Computed values

1. Ca2MgCu3Ga4 in P-4m2, no. 115: r2SCAN interband ε2 (0.5 eV) 76, interband ε2 (0.75 eV) 37, interband ε2 (1 eV) 25, interband ε2 (1.25 eV) 18, interband ε2 (1.5 eV) 16, interband ε2 (2 eV) 11
2. Ag3Ga2Al4 in P-1: r2SCAN interband ε2 (0.5 eV) 195, interband ε2 (0.75 eV) 96, interband ε2 (1 eV) 54, interband ε2 (1.25 eV) 35, interband ε2 (1.5 eV) 26, interband ε2 (2 eV) 20
3. Y4Pd2Zn5 in P2/m: r2SCAN interband ε2 (3 eV) 7.9, interband ε2 (5 eV) 6.2
4. Co2MnIn in P4/mmm: r2SCAN interband ε2 (0.5 eV) 47, interband ε2 (0.75 eV) 35, interband ε2 (1 eV) 29, interband ε2 (1.25 eV) 26, interband ε2 (1.5 eV) 22, interband ε2 (2 eV) 15